Computed values

Formula & Symmetry & Method & Remark & Mixing energy relative to SnAu2InBi and SnAg2InBi in the P3m1 structure [meV atom⁻¹] \\
\hline
AgAu3Bi2In2Sn2 & #156 & vdW-DF3-opt2 & doubtful: it includes the strain energy of another functional's geometry & 8.404 \\